Relaxed structures from a DFT study of MoBr4 adsorbed on Mo(110) precovered with 3.6 C2H5 per nm²

They can include metastable forms and reference structures, such as a clean host or a free molecule. Learned potentials proposed many of the starting structures, and made any amorphous part.

A slab (Br4C8H20Mo65), relaxed in rev-vdW-DF2 with the first 32 atoms held:
97
Lattice="10.9074 0 0 -3.6358 10.2836 0 0 0 25" pbc="T T F"
Mo 0 0 6
Mo 2.727 0 6
Mo 5.454 0 6
Mo 8.181 0 6
Mo -0.909 2.571 6
Mo 1.818 2.571 6
Mo 4.545 2.571 6
Mo 7.272 2.571 6
Mo -1.818 5.142 6
Mo 0.909 5.142 6
Mo 3.636 5.142 6
Mo 6.363 5.142 6
Mo -2.727 7.713 6
Mo 0 7.713 6
Mo 2.727 7.713 6
Mo 5.454 7.713 6
Mo 0.909 1.285 8.226
Mo 3.636 1.285 8.226
Mo 6.363 1.285 8.226
Mo 9.089 1.285 8.226
Mo 0 3.856 8.226
Mo 2.727 3.856 8.226
Mo 5.454 3.856 8.226
Mo 8.181 3.856 8.226
Mo -0.909 6.427 8.226
Mo 1.818 6.427 8.226
Mo 4.545 6.427 8.226
Mo 7.272 6.427 8.226
Mo -1.818 8.998 8.226
Mo 0.909 8.998 8.226
Mo 3.636 8.998 8.226
Mo 6.363 8.998 8.226
Mo 7.27 2.581 10.418
Mo 6.364 5.152 10.441
Mo -0.02 7.712 10.449
Mo 1.832 10.272 10.436
Mo 8.184 0.017 10.469
Mo 10.904 0.005 10.472
Mo -0.889 2.582 10.471
Mo 1.824 2.574 10.479
Mo 4.54 2.564 10.476
Mo -1.816 5.149 10.474
Mo 0.925 5.127 10.492
Mo 3.63 5.152 10.457
Mo -2.728 7.734 10.46
Mo 2.704 7.712 10.465
Mo 5.447 7.706 10.454
Mo -0.905 10.276 10.507
Mo 0.864 1.285 12.64
Mo 9.08 1.306 12.612
Mo 5.504 3.913 12.579
Mo 8.215 3.877 12.56
Mo -0.975 6.421 12.56
Mo 1.874 6.424 12.623
Mo 4.5 6.433 12.596
Mo 6.379 9.044 12.626
Mo 3.727 1.284 12.669
Mo 6.347 1.326 12.654
Mo 2.719 3.845 12.714
Mo -0.027 3.876 12.703
Mo 7.168 6.45 12.673
Mo -1.878 8.997 12.716
Mo 0.904 9.037 12.661
Mo 3.717 8.973 12.671
C -1.237 4.743 14.388
C 5.727 5.585 14.383
C 2.714 2.287 14.463
C -3.098 9.816 14.453
H 0.547 3.426 14.649
H 5.689 4.473 14.614
H 7.764 6.596 14.635
H -1.278 8.51 14.636
Mo 2.155 10.075 14.62
H 0.428 0.617 14.727
H 3.514 1.5 14.711
H 8.633 4.41 14.654
H 2.99 4.539 14.678
H -1.233 5.834 14.663
H 4.756 5.976 14.786
H 6.81 9.409 14.758
Br 7.694 1.764 14.936
H 1.788 1.852 14.879
Br 1.118 7.551 14.952
C 3.075 3.544 15.248
C 6.857 6.196 15.21
C -0.232 4.003 15.252
Br 4.302 8.68 15.284
C -1.996 9.152 15.259
H 4.111 3.495 15.607
H 6.494 7.066 15.774
H -1.331 9.865 15.764
H -0.705 3.23 15.876
H 0.359 4.689 15.874
H 7.302 5.468 15.906
H -2.382 8.428 15.993
H 2.406 3.7 16.107
Br 4.862 0.426 16.933

A slab (Br4C8H20Mo65), relaxed in rev-vdW-DF2 with the first 32 atoms held:
97
Lattice="10.9074 0 0 -3.6358 10.2836 0 0 0 25" pbc="T T F"
Mo 0 0 6
Mo 2.727 0 6
Mo 5.454 0 6
Mo 8.181 0 6
Mo -0.909 2.571 6
Mo 1.818 2.571 6
Mo 4.545 2.571 6
Mo 7.272 2.571 6
Mo -1.818 5.142 6
Mo 0.909 5.142 6
Mo 3.636 5.142 6
Mo 6.363 5.142 6
Mo -2.727 7.713 6
Mo 0 7.713 6
Mo 2.727 7.713 6
Mo 5.454 7.713 6
Mo 0.909 1.285 8.226
Mo 3.636 1.285 8.226
Mo 6.363 1.285 8.226
Mo 9.089 1.285 8.226
Mo 0 3.856 8.226
Mo 2.727 3.856 8.226
Mo 5.454 3.856 8.226
Mo 8.181 3.856 8.226
Mo -0.909 6.427 8.226
Mo 1.818 6.427 8.226
Mo 4.545 6.427 8.226
Mo 7.272 6.427 8.226
Mo -1.818 8.998 8.226
Mo 0.909 8.998 8.226
Mo 3.636 8.998 8.226
Mo 6.363 8.998 8.226
Mo 7.271 2.588 10.44
Mo -0.009 7.71 10.418
Mo 8.172 7.71 10.444
Mo 1.831 10.275 10.432
Mo 2.73 0.006 10.476
Mo 8.173 0.023 10.47
Mo 10.894 0.004 10.46
Mo -0.892 2.562 10.499
Mo 1.818 2.566 10.48
Mo 4.55 2.567 10.494
Mo 0.906 5.119 10.474
Mo 3.626 5.146 10.471
Mo 6.349 5.138 10.454
Mo 9.084 5.138 10.479
Mo 2.716 7.702 10.472
Mo 5.458 7.721 10.459
Mo 9.11 1.24 12.628
Mo 8.132 3.921 12.575
Mo -0.912 6.393 12.563
Mo 1.802 6.431 12.616
Mo 4.515 6.388 12.634
Mo -1.854 8.933 12.581
Mo 6.34 9.047 12.605
Mo 3.673 1.205 12.666
Mo 0.918 1.295 12.718
Mo 6.321 1.305 12.655
Mo -0.027 3.879 12.7
Mo 2.727 3.902 12.653
Mo 5.441 3.908 12.658
Mo 7.213 6.521 12.682
Mo 3.682 8.941 12.677
Mo 0.866 9.003 12.653
C -1.248 4.741 14.383
C 7.555 8.164 14.384
C 2.39 1.843 14.45
C 4.328 4.757 14.47
H 0.582 3.486 14.645
H 3.217 4.593 14.643
H 7.249 5.909 14.641
H -2.314 8.566 14.617
Mo 2.113 10.058 14.618
H 0.362 0.822 14.68
H 3.403 1.353 14.696
H 8.629 4.388 14.662
H -1.27 5.831 14.65
H 4.37 5.875 14.669
H 6.865 8.955 14.78
Br 7.722 1.679 14.922
H 2.495 2.861 14.869
Br 0.929 7.58 14.935
C 1.332 1.081 15.243
C -0.222 4.029 15.246
C 7.343 6.899 15.213
Br 4.172 8.547 15.292
H 1.73 0.124 15.606
H 6.144 4.227 15.598
H 4.846 3.033 15.732
C 5.051 4.111 15.667
H 6.405 6.958 15.78
H -0.679 3.241 15.86
H 0.351 4.725 15.876
H 8.178 6.71 15.906
H 0.963 1.663 16.101
H 4.729 4.57 16.619
Br 4.828 0.363 16.939

A slab (Br4C8H20Mo65), relaxed in rev-vdW-DF2 with the first 32 atoms held:
97
Lattice="10.9074 0 0 -3.6358 10.2836 0 0 0 25" pbc="T T F"
Mo 0 0 6
Mo 2.727 0 6
Mo 5.454 0 6
Mo 8.181 0 6
Mo -0.909 2.571 6
Mo 1.818 2.571 6
Mo 4.545 2.571 6
Mo 7.272 2.571 6
Mo -1.818 5.142 6
Mo 0.909 5.142 6
Mo 3.636 5.142 6
Mo 6.363 5.142 6
Mo -2.727 7.713 6
Mo 0 7.713 6
Mo 2.727 7.713 6
Mo 5.454 7.713 6
Mo 0.909 1.285 8.226
Mo 3.636 1.285 8.226
Mo 6.363 1.285 8.226
Mo 9.089 1.285 8.226
Mo 0 3.856 8.226
Mo 2.727 3.856 8.226
Mo 5.454 3.856 8.226
Mo 8.181 3.856 8.226
Mo -0.909 6.427 8.226
Mo 1.818 6.427 8.226
Mo 4.545 6.427 8.226
Mo 7.272 6.427 8.226
Mo -1.818 8.998 8.226
Mo 0.909 8.998 8.226
Mo 3.636 8.998 8.226
Mo 6.363 8.998 8.226
Mo 2.721 0.021 10.442
Mo -0.897 2.574 10.431
Mo 4.556 2.56 10.417
Mo 6.348 5.149 10.44
Mo 10.882 0.005 10.471
Mo 1.798 2.57 10.488
Mo 7.287 2.57 10.46
Mo -1.792 5.137 10.494
Mo 0.92 5.136 10.461
Mo 3.643 5.152 10.464
Mo -0.004 7.705 10.464
Mo 2.726 7.693 10.457
Mo 5.442 7.712 10.509
Mo 8.173 7.708 10.457
Mo 1.815 10.281 10.473
Mo 4.538 10.282 10.461
Mo 2.782 3.824 12.54
Mo 5.476 3.875 12.611
Mo 8.167 3.896 12.554
Mo 1.811 6.452 12.58
Mo -1.864 8.953 12.579
Mo 0.83 9.036 12.581
Mo 3.585 1.219 12.718
Mo 0.997 1.257 12.669
Mo 9.104 1.314 12.681
Mo 6.236 1.378 12.656
Mo -0.945 6.424 12.653
Mo 4.612 6.385 12.72
Mo 7.264 6.429 12.68
Mo 3.643 9.038 12.703
Mo 6.364 9.04 12.705
Mo 0.097 3.862 12.768
C -2.07 7.334 14.363
Mo 8.094 0.089 14.518
H 2.692 4.161 14.466
C 1.584 4.494 14.491
C 5.691 5.389 14.479
H 1.723 5.61 14.566
H 3.938 6.8 14.615
H -1.971 8.439 14.588
C 2.371 1.303 14.684
H 1.265 1.562 14.748
H 5.609 4.281 14.693
H -0.347 5.976 14.701
H 7.786 7.155 14.691
Br 9.32 3.153 14.767
Br 1.841 8.236 14.847
H 6.704 5.628 14.863
H 2.838 2.258 14.976
Br 6.121 1.513 15.338
C 4.621 6.135 15.252
C -1.123 6.568 15.269
Br 6.432 9.207 15.539
C 2.657 0.302 15.807
H 3.922 5.463 15.768
H -1.671 9.735 15.796
H 0.047 10.195 15.76
H -1.664 5.816 15.862
H -0.543 7.231 15.926
C 1.225 4.134 15.953
H 5.046 6.862 15.956
H 1.032 3.064 16.094
H 0.331 4.676 16.286
H 2.046 4.418 16.636
H 2.538 0.79 16.792

A slab (Br4C8H20Mo65), relaxed in rev-vdW-DF2 with the first 32 atoms held:
97
Lattice="10.9074 0 0 -3.6358 10.2836 0 0 0 25" pbc="T T F"
Mo 0 0 6
Mo 2.727 0 6
Mo 5.454 0 6
Mo 8.181 0 6
Mo -0.909 2.571 6
Mo 1.818 2.571 6
Mo 4.545 2.571 6
Mo 7.272 2.571 6
Mo -1.818 5.142 6
Mo 0.909 5.142 6
Mo 3.636 5.142 6
Mo 6.363 5.142 6
Mo -2.727 7.713 6
Mo 0 7.713 6
Mo 2.727 7.713 6
Mo 5.454 7.713 6
Mo 0.909 1.285 8.226
Mo 3.636 1.285 8.226
Mo 6.363 1.285 8.226
Mo 9.089 1.285 8.226
Mo 0 3.856 8.226
Mo 2.727 3.856 8.226
Mo 5.454 3.856 8.226
Mo 8.181 3.856 8.226
Mo -0.909 6.427 8.226
Mo 1.818 6.427 8.226
Mo 4.545 6.427 8.226
Mo 7.272 6.427 8.226
Mo -1.818 8.998 8.226
Mo 0.909 8.998 8.226
Mo 3.636 8.998 8.226
Mo 6.363 8.998 8.226
Mo 10.904 0 10.448
Mo 4.518 2.588 10.448
Mo 9.983 2.561 10.447
Mo -0.919 10.264 10.447
Mo 5.428 0.002 10.502
Mo 1.851 2.555 10.475
Mo 7.273 2.561 10.457
Mo -1.792 5.123 10.459
Mo 3.623 5.149 10.473
Mo 6.376 5.134 10.464
Mo 0.91 5.167 10.468
Mo -0.008 7.73 10.477
Mo 2.732 7.719 10.464
Mo 5.449 7.709 10.463
Mo 8.186 7.691 10.471
Mo 4.545 10.276 10.477
Mo 6.332 1.279 12.548
Mo 0.013 3.823 12.536
Mo 0.868 1.272 12.621
Mo 5.447 3.802 12.557
Mo 7.303 6.362 12.561
Mo 1.795 6.459 12.59
Mo 6.403 8.935 12.617
Mo -1.832 9.06 12.604
Mo 9.089 1.213 12.65
Mo 3.611 1.371 12.748
Mo 8.171 3.801 12.732
Mo 2.717 3.893 12.704
Mo 4.585 6.484 12.658
Mo 0.871 9.026 12.694
Mo 3.624 9.066 12.676
Mo -0.948 6.399 12.767
C 7.497 0.504 14.38
H 3.699 3.959 14.415
C 6.092 7.118 14.368
C -0.382 9.846 14.383
C 4.06 2.869 14.456
H 5.184 3.056 14.479
H 1.473 8.589 14.626
H 3.129 0.644 14.657
H 6.604 1.115 14.703
H 8.338 1.175 14.69
Mo -1.085 4.498 14.694
H 3.969 6.37 14.684
H 7.041 6.638 14.716
H 6.25 8.203 14.663
H 3.757 8.552 14.725
H -1.385 9.42 14.684
Br 1.505 5.118 14.951
Br -0.131 1.966 15.052
C 4.972 6.502 15.21
C 0.735 9.25 15.216
C 3.964 9.535 15.247
Br 7.494 3.795 15.506
Br -1.525 6.865 15.532
H 5.272 5.511 15.572
H 4.973 9.448 15.668
H 1.345 10.039 15.669
C 3.75 2.506 15.923
H 0.378 8.549 15.983
H 2.681 2.287 16.06
H 4.702 7.128 16.076
H 3.242 9.537 16.077
H 4.331 1.631 16.251
H 4.01 3.336 16.603
